| Compound | Space group | Functional | Volume [Å^3/atom] |
|---|---|---|---|
| PtNiSi2 | P4mm | MACE-MPA-0 (machine-learned potential) | 13.1 |